When AgAsF4 (space group P4/mmm) is calculated with HSE, the mean electron mass is 0.51 m_e.
When CO2 (space group Pbcn) (at 1 GPa) is calculated with r²SCAN+D3(BJ), the mean electron mass is 0.72 m_e.
We ran MS0 on Rb2Hg3Ti2S8 (space group P-1) and found that its mean electron mass is 1.94 m_e.
When ZrHfSnS6 (space group P3m1) is calculated with r²SCAN, the mean electron mass is 0.60 m_e.
When SnS2 (tin(IV) sulfide) (space group Fd-3m) is calculated with HSE, the mean electron mass is 0.42 m_e.
When rhombohedral sulphur (space group R-3) is calculated with HLE17, the mean electron mass is 1.76 m_e.
We ran mBJ on ordered Ga0.4Al0.6As0.2Sb0.8 (space group Cm) (+2% uniaxial strain along [010], other dimensions held) (remark: doubtful) and found that its mean electron mass is 0.19 m_e.
When epsilon-bismuth(III) oxide (-1.2% biaxial strain in the (001) plane) is calculated with r²SCAN, the mean electron mass is 0.57 m_e.